First-principles data

According to transition-state theory on HSE06-D3(BJ)//r²SCAN+rVV10, the reaction O-[C3H9Si]* + HfCp(NMe2)3 → O-Hf(C5H5)(NMe2)2* + [C3H9Si]NMe2 (HfCp(NMe2)3 = (cyclopentadienyl)tris(dimethylamido)hafnium) at a full inhibitor layer of (dimethylamino)trimethylsilane (bound by SiMe3(NMe2) + H* → SiC3H9* + C2H7N; 2.8 per nm²), less one molecule per cell, on amorphous SiO2 film surface with an areal OH density of 4.1/nm² (1.45 nm² surface unit cell, gas-phase pressure of 10 Pa) (remark: not checked against measurements; one patch of a glass that a learned potential made; the slab has a lower form; with estimated vibrations) has a log10 of the net rate per site in s⁻¹, ignoring competing reactions (150 °C) of -28.2, a log10 of the net rate per site in s⁻¹, ignoring competing reactions (250 °C) of -23.5 and a log10 of the net rate per site in s⁻¹, ignoring competing reactions (350 °C) of -20.4.
According to transition-state theory on optB88-vdW//r²SCAN+rVV10, the reaction [C4H10O3Si]H* + HfCl4 → [C4H10O3Si]HfCl3* + HCl at a full inhibitor layer of butyltrihydroxysilane (bound by Si(nBu)(OH)3 + NH2* → SiC4H11O3* + NH3; 3.4 per nm²), less one molecule per cell, on a-Si3N4 with 4.3 NH2/nm² and 4.3 NH/nm² (1.16 nm² surface unit cell, gas-phase pressure of 10 Pa) (remark: not checked against measurements; its edge-sharing tetrahedra may be unusually reactive; no saddle was found; one patch of a glass that a learned potential made; the products lie above the transition state; the reference layer relaxed to a lower form; the slab has a lower form; with estimated vibrations) has a log10 of the net rate per site in s⁻¹, ignoring competing reactions (150 °C) of 3.4, a log10 of the net rate per site in s⁻¹, ignoring competing reactions (250 °C) of 4.1 and a log10 of the net rate per site in s⁻¹, ignoring competing reactions (350 °C) of 4.1.